{"formula": "the reaction CH3CH(CH3)OH* → CH3C(CH3)OH* + H* on Rh(111) precovered with 1.9 (MeCp) per nm²", "case": "1.57 nm² cell", "xc": "RPBE//rev-vdW-DF2", "remark": "any barrier to entering the layer is left out", "apparent activation barrier, referenced to the gas-phase reactant [eV]": 1.42}
{"formula": "surface reaction Si₂H₆_ads → SiH₃SiH₂_ads + H_ads on Mo(110) with 6.2 × 10¹⁴ cm⁻² of preadsorbed I", "case": "simulation cell of 1.12 nm² in the surface plane", "xc": "rev-vdW-DF2", "remark": "this method missed its lab check on clean surfaces' barriers; any barrier to entering the layer is left out; the saddle is mainly another motion than the bond's breaking; a reactant or product has no intact minimum", "apparent activation barrier, referenced to the gas-phase reactant [eV]": -0.24}
{"formula": "the reaction MoOCl4* → MoOCl3* + Cl* on Si-terminated tetragonal MoSi2(112) precovered with 5.6 I per nm²", "case": "1.24 nm² cell", "xc": "RPBE//rev-vdW-DF2", "remark": "the surface itself rearranges; the layer rearranges into a higher form than its reference, and a lower one may exist; the search may have missed a lower arrangement of the layer; any barrier to entering the layer is left out", "apparent activation barrier, referenced to the gas-phase reactant [eV]": 0.84}
{"formula": "reaction Ru(Me-amd)2(CO)2* → Ru(CH3NC(CH3)NCH2)(Me-amd)(CO)2* + H* on Al-terminated RuAl(100) precovered with 1.9 Me-amd per nm²", "case": "1.61 nm² cell, Me-amd: N,N'-dimethylacetamidinate", "xc": "RPBE//rev-vdW-DF2", "remark": "any barrier to entering the layer is left out", "apparent activation barrier, referenced to the gas-phase reactant [eV]": 2.73}
{"formula": "reaction CO* → C* + O* on Al/Co-terminated CoAl(110) precovered with 6.6 O per nm²", "case": "simulation cell of 0.91 nm² in the surface plane", "xc": "rev-vdW-DF2", "remark": "this method missed its lab check on clean surfaces' barriers; any barrier to entering the layer is left out", "apparent activation barrier, referenced to the gas-phase reactant [eV]": -0.71}
{"formula": "the reaction Ti(N(CH3)2)3(Cp)* → Ti(N(CH3)2)3* + (Cp)* on Si-terminated C54-TiSi2(111) precovered with 7.7 CH3 per nm²", "case": "1.82 nm² cell", "xc": "rev-vdW-DF2", "remark": "this method missed its lab check on clean surfaces' barriers; the surface itself rearranges; only an estimate, as no saddle converged", "apparent activation barrier, referenced to the gas-phase reactant [eV]": 1.52}
{"formula": "reaction CoCp(CO)2* → Co(CO)2* + (Cp)* on Co/Si-terminated CoSi(100) precovered with 6.4 Cl per nm²", "case": "simulation cell of 1.56 nm² in the surface plane", "xc": "optB88-vdW//rev-vdW-DF2", "remark": "the same calculation in rev-vdW-DF2 missed its lab check on clean surfaces' barriers; the surface itself rearranges; the layer rearranges into a higher form than its reference, and a lower one may exist; any barrier to entering the layer is left out; DFT didn't follow the whole path", "apparent activation barrier, referenced to the gas-phase reactant [eV]": 0.05}
{"formula": "Si₃H₈* → SiH₃SiH₂* + SiH₃* on NiSi₂(111) with Si termination and a PF₃ precoverage of 1.7 per nm²", "case": "simulation cell of 1.15 nm² in the surface plane", "xc": "RPBE//rev-vdW-DF2", "remark": "any barrier to entering the layer is left out; only an estimate, as no saddle converged", "apparent activation barrier, referenced to the gas-phase reactant [eV]": 1.35}
{"formula": "Cl loss from Si₂Cl₆* to give SiCl₂SiCl₃* and Cl* on the Si-terminated (10-12) facet of NbSi₂ already carrying 5.2 Br adatoms per nm²", "case": "simulation cell of 1.53 nm² in the surface plane", "xc": "optB88-vdW//rev-vdW-DF2", "remark": "the same calculation in rev-vdW-DF2 missed its lab check on clean surfaces' barriers; DFT didn't follow the whole path", "apparent activation barrier, referenced to the gas-phase reactant [eV]": 0.23}
{"formula": "reaction Ru(EtCp)(dmpd)* → Ru(CH3C(CH2)CHC(CH2)CH2)(EtCp)* + H* on Ru(10-15) precovered with 5.9 CO per nm²", "case": "1.69 nm² cell, dmpd: 2,4-dimethylpentadienyl", "xc": "rev-vdW-DF2", "remark": "this method missed its lab check on clean surfaces' barriers; any barrier to entering the layer is left out", "apparent activation barrier, referenced to the gas-phase reactant [eV]": -2.98}
{"formula": "reaction Co(tmeda)Cl2* → Co(CH3N(CH2)CH2CH2N(CH3)CH3)Cl2* + H* on Si-terminated CoSi2(111) precovered with 16.1 Si per nm²", "case": "1.49 nm² cell, tmeda: tetramethylethylenediamine", "xc": "RPBE//rev-vdW-DF2", "remark": "only an estimate, as no saddle converged; a reactant or product has no intact minimum", "apparent activation barrier, referenced to the gas-phase reactant [eV]": 1.78}
{"formula": "the reaction Ni(CH2CHCH2)(Cp)* → Ni(cyclo[CCHCHCHCH])(CH2CHCH2)* + H* on Ni-terminated δ-Ni2Si(100) (axes b < a < c) precovered with 22.9 Ni per nm²", "case": "1.05 nm² cell", "xc": "RPBE//rev-vdW-DF2", "remark": "the program warned about an electronic state", "apparent activation barrier, referenced to the gas-phase reactant [eV]": -0.91, "transition-state destabilisation relative to the clean surface, both energies referenced to the gas (positive = less stable) [eV]": -1.17}